Calculated properties

Formula, Space group, Case, Method, Remark, Result
tetragonal InLiTe2, "P4/mmm, tetragonal", "neutral vacant tellurium site (next to 4 In and 2 Li), 32-atom cell", PW91, doubtful, density of states within about 0.4 eV of the Fermi level 0.391 states/eV per atom
fluorite-type In2Pt, -, "zinc-for-indium substitution, 1 in 16", r²SCAN, -, density of states within about 0.4 eV of the Fermi level 0.395 states/eV per atom
dhcp Al, P63/mmc, "neutral Al vacancy (site 1 of 2), 48-atom cell", PBEsol, doubtful, density of states within about 0.4 eV of the Fermi level 0.427 states/eV per atom
hexagonal Ru3YB2, "P6/mmm, hexagonal", "phosphorus-for-boron substitution, 16.7% P", r²SCAN, -, density of states within about 0.4 eV of the Fermi level 0.539 states/eV per atom
Mg5Au, R32, "Cu substituting for Au, 1 in 4", PBE, doubtful, density of states within about 0.4 eV of the Fermi level 0.334 states/eV per atom
trigonal Cr4TaHfN6, "P3m1, trigonal", "ruthenium-for-chromium substitution (site 2 of 4), 25% Ru", PBE, not the ground state; doubtful, density of states within about 0.4 eV of the Fermi level 0.584 states/eV per atom; net spin moment of the cell 6.1 μB
trigonal ReWS3Se, "P3m1, trigonal", -, PBE, -, density of states within about 0.4 eV of the Fermi level 0.364 states/eV per atom
trigonal Al3Cu2, "P-3m1, trigonal", "neutral hydrogen in an interstitial position, 30-atom cell", RPBE, -, density of states within about 0.4 eV of the Fermi level 0.272 states/eV per atom